Computed values

| compound | case | functional | TS distance between the Si and C atoms that become bonded [Å] | TS distance between the Cl and Si atoms that become bonded [Å] | R(Si-Cl) in the transition-state geometry, bond broken [Å] | lower bound on the TS imaginary frequency [cm^-1] |
|---|---|---|---|---|---|---|
| otherwise H-covered 4H-SiC(11-20) | reaction SiCl4(g) → SiCl3* + Cl* (dissociative adsorption; SiCl3 goes to the C atom and Cl to the Si atom) at two bonded surface atoms (bare Si and bare C), 1.07 nm² cell | r²SCAN+rVV10 | 3.08 | 2.32 | 2.21 | 108 |